compound; symmetry; case; theory; remark; formation energy E_f [eV]
Cd7SnS2Se6; Cm; neutral Cd vacancy (site 6 of 7), 32-atom cell, from the pure elements; r2SCAN+SOC; doubtful: it includes the strain energy of another functional's geometry; 1.5
CsTlZn2Sb2; P-3m1; V_{Zn}^{×}, 24-atom simulation cell, with respect to the elemental phases; r2SCAN+rVV10; -; 1.4
NiCu6Zn; P4/mmm; H_{i}^{×}, 32-atom simulation cell, with respect to the elemental phases; BLYP; doubtful: it includes the strain energy of another functional's geometry; 0.8
Sn3Si13; Cm; V_{Si}^{×} (site 13 of 13), 48-atom supercell, Sn-rich conditions; DFT (r2SCAN); doubtful: it includes the strain energy of another functional's geometry; 3.7
AgZnBi; C2/m; Zn_{Bi}^{×}, 24-atom simulation cell, with respect to the elemental phases; PET-MAD-S 1.6 (machine-learned potential); -; 0.3
Fe4Co3Ni; Pmmm; neutral Co-on-Ni antisite, 32-atom cell, from the pure elements; N12; doubtful: it includes the strain energy of another functional's geometry; -0.3
In3AlAs4; I-42m; V_{In}^{×} (site 1 of 2), 40-atom simulation cell, with respect to the elemental phases; DFT (PBEsol); doubtful; 3.4
Mg4AgIn5; P4/mmm; Mg_{In}^{×} (site 1 of 3), 40-atom simulation cell, with respect to the elemental phases; DFT (PBEsol); -; 0.2
Sr2Zn3InAl4; P-4m2; neutral Al vacancy (site 1 of 3), 30-atom cell, from the pure elements; WC; doubtful: it includes the strain energy of another functional's geometry; 1.8
Ba2CuWO6; I4/mmm; V_{Ba}^{×}, 30-atom simulation cell, with respect to the elemental phases; DFT (PBEsol); doubtful; 8.1
CrVO4-type PVO4; -; v_{P}^{×}, 36-atom simulation cell, with respect to the elemental phases; DFT (r2SCAN); not the ground state; 5.9
LaGa6Al; P4/mmm; neutral H interstitial, 32-atom cell, from the pure elements; DFT (r2SCAN); -; 0.9
Sc3PdAg2; P4/mmm; Pd_{Sc}^{×} (14-fold site), 24-atom simulation cell, with respect to the elemental phases; hybrid DFT (HSE06); doubtful: it includes the strain energy of another functional's geometry; 0.0
ScRu2Ga2; P4/mbm; V_{Sc}^{×}, 30-atom simulation cell, with respect to the elemental phases; DFT (PBEsol); doubtful: the cell's symmetry or starting geometry may have kept it from a lower structure; 0.7
Sr2Pt4NiSi3; P-4m2; neutral Pt-on-Si antisite (4-fold site), 30-atom cell, from the pure elements; DFT (r2SCAN); -; 0.5
IrNi3Si4; R3; V_{Si}^{×} (next to 2 Ir, 5 Ni and 6 Si), 32-atom simulation cell, with respect to the elemental phases; MACE-MPA-0 (machine-learned potential); -; 0.3
AgCuIn4; Fmmm; V_{In}^{×} (site 2 of 2), 24-atom simulation cell, with respect to the elemental phases; DFT (r2SCAN); -; 0.8
RuNi8; I4/mmm; neutral Ni vacancy (next to 10 Ni and 2 Ru), 27-atom cell, Ni-rich; DFT (r2SCAN); -; 1.6
Y6Ge2BiTe3; C2/m; Bi_{Ge}^{×}, 36-atom simulation cell, with respect to the elemental phases; PET-MAD-S 1.6 (machine-learned potential); -; 0.2
Zn5SSe2Te2; Cm; V_{Zn}^{×} (next to 1 Se and 3 Te), 30-atom simulation cell, with respect to the elemental phases; SevenNet-0 (machine-learned potential); -; 1.5
PtAu3; Pmm2; C_{i}^{×}, 32-atom supercell, Pt-rich conditions; hybrid DFT (HSE06); doubtful: it includes the strain energy of another functional's geometry; 2.6
Cd4SeTe3; Pm; Cd_{Te}^{×} (site 3 of 6), 32-atom simulation cell, with respect to the elemental phases; r2SCAN+D3(BJ); -; 3.2
SrNi2TeO6; R3; V_{Ni}^{×} (site 2 of 2), 40-atom simulation cell, with respect to the elemental phases; r2SCAN+rVV10; -; 2.5
stishovite (SiO2); P42/mnm; neutral O interstitial, 24-atom cell, O-rich; DFT (PBEsol); -; 5.3
Ni2HfGe2; P4/nmm; V_{Ni}^{×} (4-fold site), 40-atom simulation cell, with respect to the elemental phases; DFT (r2SCAN); -; 1.0
TiMn12; C2/m; V_{Mn}^{×} (12-fold site), 26-atom supercell, Ti-rich conditions; vdW-DF3-opt2; doubtful: it includes the strain energy of another functional's geometry; 1.7
BaCaBiBr; R-3m; Ca_{Bi}^{×}, 32-atom simulation cell, with respect to the elemental phases; r2SCAN+D3(BJ)-ATM; -; 5.5
Co4PdNi3; C2/m; V_{Pd}^{×}, 32-atom simulation cell, with respect to the elemental phases; SevenNet-0 (machine-learned potential); -; 0.7
Mg2Cd3HgTe6; P-4m2; Cd_{Te}^{×} (site 2 of 3), 24-atom simulation cell, with respect to the elemental phases; rev-vdW-DF2; doubtful: it includes the strain energy of another functional's geometry; 3.3
paraelectric SbSI; Pnma; neutral Sb interstitial, 24-atom cell, from the pure elements; HSE06+D3(BJ); doubtful: it includes the strain energy of another functional's geometry; 2.8
6H-Ba3CaRu2O9; -; Ca_{Ba}^{×} (site 1 of 2), 30-atom simulation cell, with respect to the elemental phases; hybrid DFT (HSE06); "not the ground state; doubtful: it includes the strain energy of another functional's geometry"; 0.7
Mg2PbSnSe4; Pmm2; Sn_{Mg}^{×} (site 1 of 2), 32-atom simulation cell, with respect to the elemental phases; DFT (PBEsol); -; 1.6